First-principles data

When tetragonal Ba₆InGa (I4/mmm) is calculated with r2SCAN, the total magnetic moment per atom is 0.0 μ_B/atom.
We ran r2SCAN on Ba5Sr2Ca (Pmc21) and found that its total magnetic moment per atom is 0.0 μ_B/atom.